Simulation summary

Compound, System, Theory, TS distance between the Si and Cl atoms that become bonded [Å], TS distance between the Mo and H atoms that become bonded [Å], "R(Si-H) in the transition-state geometry, bond broken [Å]", "R(Mo-Cl) in the transition-state geometry, bond broken [Å]", Lower bound on the imaginary frequency of the transition state [cm⁻¹]
"silicon (100)-(2×1) surface, dimer dangling bonds each saturated by one H", "reaction Si-H* + MoCl5 → Si-Cl* + MoHCl4 (ligand's swap with surface hydrogen), 1.18 nm² cell", r2SCAN+rVV10, 2.42, 1.82, 1.70, 2.50, 57